1. In4SnTe5 (I4/mmm): mBEEF (remark: doubtful: it includes the strain energy of another functional's geometry) enthalpy of formation -0.28 eV per atom
2. Hf2Ni2BiSb (C2/m): HSE06+D3(BJ) (remark: doubtful: it includes the strain energy of another functional's geometry) enthalpy of formation -0.42 eV per atom
3. Na3Ba3Sb2Bi (P-62m): DFT (PBEsol) enthalpy of formation -0.85 eV per atom
4. PtTeSe4 (P-1), two-dimensional (2D) nanosheet, layer count 1: HSE06+D3(BJ) (remark: doubtful: it includes the strain energy of another functional's geometry) enthalpy of formation 0.07 eV per atom
5. TiRhCu (Cmcm): DFT (PBEsol) enthalpy of formation -0.43 eV per atom
6. Pt2B (Pnnm): PET-OMat-S (machine-learned potential) enthalpy of formation -0.26 eV per atom
7. Mo8Rh4Al3Ni (I4/mmm): PET-OMat-S (machine-learned potential) enthalpy of formation -0.14 eV per atom
8. Ag2Al2SeS3 (C2): DFT (PBEsol) enthalpy of formation -0.71 eV per atom
9. MgCd4Se5 (I-4): HSE06 hybrid DFT enthalpy of formation -0.90 eV per atom
10. TiPdIn (P-62m): SevenNet-l3i5 (machine-learned potential) enthalpy of formation -0.45 eV per atom
11. Mn5B2Ga (I4/mcm): SCAN+rVV10 (remark: doubtful: it includes the strain energy of another functional's geometry) enthalpy of formation -0.26 eV per atom
12. Ru3Pt5 (P4/mmm): vdW-DF2 (remark: doubtful: it includes the strain energy of another functional's geometry) enthalpy of formation 0.19 eV per atom
13. Cs2SiF2Br2Cl2 (Fmmm): PET-MAD-S 1.6 (machine-learned potential) enthalpy of formation -2.24 eV per atom
14. Ca2WO5 (C2): BLYP (remark: doubtful: it includes the strain energy of another functional's geometry) enthalpy of formation -2.92 eV per atom
15. MgNi (P63/mmc): r²SCAN+rVV10 (remark: doubtful: it includes the strain energy of another functional's geometry) enthalpy of formation -0.08 eV per atom
16. In6P4SbAs (Pm): r²SCAN+D4 (remark: doubtful: it includes the strain energy of another functional's geometry) enthalpy of formation -0.32 eV per atom